| Crystal | Symmetry | Functional | C44 [GPa] |
|---|---|---|---|
| Hg<sub>6</sub>S<sub>5</sub>Se | P3m1, No. 156 | PET-MAD-S 1.6 (machine-learned potential) | 10.34 |